DFT results

GAM run on Mg₂Al₂Se₃Te₂ (P3̄m1, #164) finished: hole effective mass (harmonic mean over directions) = 0.656 m_e
TASK run on Pb2Sn2SeS2Te (Amm2) finished: hole effective mass (harmonic mean over directions) = 0.106 m_e
DFT-LDA run on CaLaAgSe₃ (P2₁/m, #11) finished: hole effective mass (harmonic mean over directions) = 0.858 m_e
DFT (PBEsol) run on MgLi₂SiSe₂S₂ (C2, #5) finished: hole effective mass (harmonic mean over directions) = 1.336 m_e, G_VRH = 16.48 GPa, VRH Young's modulus = 43.69 GPa, max. Γ phonon freq. (computed cell) = 509.4 cm^-1, energy of mixing ΔE_mix (reference states: MgLi₂SiS₄ and MgLi₂SiSe₄, both in space group I4̄2m) = 1.835 meV per atom, Poisson's ratio (Voigt–Reuss–Hill average) = 0.326
r2SCAN+D3(BJ) run on In₂GaTeSe₂ (Cm, #8) finished: hole effective mass (harmonic mean over directions) = 0.227 m_e
DFT (PBEsol) run on Ag₄SiGeS₆ (Cm, #8) finished: hole effective mass (harmonic mean over directions) = 0.778 m_e, median optical transition energy = 4.608 eV, energy of mixing ΔE_mix (reference states: Ag₂GeS₃ and Ag₂SiS₃, both in space group Cmc21) = 0.034 meV per atom
r2SCAN meta-GGA run on KSeO4F (P-1) (remark: doubtful) finished: hole effective mass (harmonic mean over directions) = 7.393 m_e
HSE06 hybrid DFT run on Cu₄Cd₂HfSnS₈ (Amm2, #38) finished: hole effective mass (harmonic mean over directions) = 0.590 m_e, energy of mixing ΔE_mix (reference states: Cu₂CdSnS₄ and Cu₂CdHfS₄, both in space group I4̄2m) = 0.501 meV per atom